1. Co3Rh5 in No. 166: r²SCAN volumetric mass density 11.11 g/cm3, energy relative to competing phases 58 meV/atom, E_coh per atom 5.14 eV/atom, N(EF) 1.04 per eV per atom
2. CoNi2P in P4/nmm: r2SCAN+rVV10 volumetric mass density 7.84 g/cm3, energy relative to competing phases 209 meV/atom, E_coh per atom 4.80 eV/atom, N(EF) 0.45 per eV per atom
3. FeScTaO5 in No. 9: r2SCAN+U volumetric mass density 6.33 g/cm3, energy relative to competing phases 35 meV/atom
4. CoBTe3 in No. 147: r2SCAN+rVV10 volumetric mass density 6.53 g/cm3, energy relative to competing phases 202 meV/atom, E_coh per atom 3.68 eV/atom, N(EF) 0.26 per eV per atom
5. Fe3Ge in No. 139: r2SCAN+rVV10 volumetric mass density 8.30 g/cm3, energy relative to competing phases 46 meV/atom, E_coh per atom 4.75 eV/atom, N(EF) 0.61 per eV per atom
6. Mo4Ir5Ge in No. 14: r²SCAN volumetric mass density 15.82 g/cm3, energy relative to competing phases 72 meV/atom, E_coh per atom 6.47 eV/atom, N(EF) 0.60 per eV per atom
7. Li2Zn3P2H2 in No. 1: r²SCAN volumetric mass density 2.92 g/cm3, energy relative to competing phases 35 meV/atom, E_coh per atom 2.52 eV/atom, N(EF) 0.06 per eV per atom
8. HgReO3 in No. 51, spin polarisation off: r2SCAN+rVV10 volumetric mass density 9.19 g/cm3, E_coh per atom 4.85 eV/atom, N(EF) 0.20 per eV per atom